hybrid DFT (HSE06) run on V_O–2H complex near the interface of a-SiO2 on a-InGaZnO4, z = 0.7 Å into amorphous InGaZnO4, with z = 0 at interface 2 (remark: one site in one model; the passivant doesn't stay bonded at the defect; its depth differs with its charge) finished: net spin moment (charge state +4) = 0.00 μB
hybrid DFT (HSE06) run on single oxygen vacancy flanked by 2 N that substitute for 2 O, near the interface of amorphous Al2O3 on amorphous InGaZnO4, z = 0.7 Å into amorphous InGaZnO4, with z = 0 at interface 2 (remark: one site in one model; the defect moves or rebonds away from this site) finished: net spin moment (charge state +1) = 1 μB, largest Hirshfeld spin of one atom, on N (charge state +1) = 0.72 μB
hybrid DFT (HSE06) run on O vacancy near the nitrided SiO2/4H-SiC interface (polar faces), depth 3.0 Å in a-SiO2 from interface 1, Si-face 4H-SiC(0001)/nitrided SiO2, site bound to 2 Si (remark: one site in one model) finished: net spin moment (charge state +2) = 0.00 μB, shortest distance across the vacancy, Si-Si (charge state +2) = 3.75 Å
hybrid DFT (HSE06) run on SiO2/Si(001) (model 2), Si dangling bond (backed by three Si, a centre of the Pb family) near the interface, d_int = 1.1 Å (in Si, from interface #1) (remark: one site in one model) finished: net spin moment (charge state +1) = 0.00 μB, length of the Si atom's shortest bond, to Si (charge state +1) = 2.32 Å, intrinsic atomic orbital (IAO) charge of the Si atom (charge state +1) = 0.15 e
hybrid DFT (HSE06) run on tungsten-for-sulfur substitution paired with a neighbouring sulfur vacancy within the same sulfur sublayer of free-standing 1L 2H-WS2 (remark: such sites, shapes and spins missed their lab check) finished: net spin moment (charge +1) = 1 μB, net spin moment (charge 0) = 0.0 μB, net spin moment (charge -1) = 1 μB
hybrid DFT (HSE06) run on a Si dangling bond (backed by three Si) near the interface of HfSiO4 on Si(001), 0.7 Å into the Si from interface 1, the upper (001) face of Si against HfSiO4 (remark: one site in one model) finished: net spin moment (charge state +1) = 0.00 μB, length of the Si atom's shortest bond, to Si (charge state +1) = 2.295 Å, intrinsic atomic orbital (IAO) charge of the Si atom (charge state +1) = 0.24 e
hybrid DFT (HSE06) run on nitrogen-for-sulfur substitution paired with a neighbouring sulfur vacancy within the same sulfur sublayer of free-standing 1L 2H-MoS2 (remark: may be a broken-symmetry spin state; such sites, shapes and spins missed their lab check) finished: net spin moment (charge +1) = 0.0 μB
hybrid DFT (HSE06) run on an O vacancy near the interface of amorphous Al2O3 on amorphous In3GaZn2O8, 1.4 Å into the amorphous In3GaZn2O8 from interface 2, at a site bonded to 1 Ga + 2 In + 1 Zn (remark: one site in one model) finished: net spin moment (charge state +2) = 0.00 μB, shortest distance across the vacancy, Ga-Zn (charge state +2) = 3.12 Å